{"compound": "amorphous SiN:H network in which H makes up 20% of the atoms (Si44N62H26 cell)", "system": "reaction Si-H + HF → Si-F + H2 of one molecule with one Si-H bond, evaluated at one typical 1.47 Å bond, with the attacked Si centre forming one Si–H bond (1.47 Å) and three Si–N bonds (1.72, 1.75, 1.85 Å), and the displaced H linked to 1 Si", "method": "rev-vdW-DF2 on r2SCAN+rVV10 geometries", "remark": "barely checked against measurements; the glass is a bond-switching model; other bonds change too; probably about 0.2 eV too low, to judge by coupled cluster on molecules", "barrier height from the molecule's lowest-energy configuration adjacent to the bond [eV]": 1.20}